Computed values

Co diffusion along the Σ13 (320)[001] symmetric tilt grain boundary in fcc Cu by r²SCAN (remark: this method missed its lab check) → segregation energy relative to the most stable site in bulk Cu (negative = favourable) -0.01 eV